O adatom on freestanding monolayer 2H-WSe₂ under 4% biaxial tensile strain by HSE06 hybrid DFT (remark: the same atoms are lower as another defect; not checked against measurements) → binding energy of the free neutral atom to the sheet (positive if bound) 2.16 eV